DFT results

When an O atom (of a hydroxyl; neighbours Zn at 2.04 Å (which has 4 O), Zn at 2.09 Å (5 O), In at 2.15 Å (6 O); H at 0.987 Å; 0.99 Å from the defect) at interstitial H (charge +1; as a hydroxyl; nearest metals Zn at 2.4 Å, Zn at 2.5 Å, Zn at 2.6 Å, In at 2.7 Å and Zn at 2.9 Å) in InGaZnO$_4$ (amorphous) is calculated with r²SCAN (remark: not checked against measurements; a learned potential made the glass; includes a lasting rearrangement of the glass; without the cell's charged background, about 0.2 eV higher per unit of positive charge; with the core hole its sign may differ), the initial-state O 1s core-level binding energy shift relative to the O average in the defect-free film is 0.96 eV and the initial-state ΔBE(O 1s) vs. the same atom without the defect is 1.03 eV.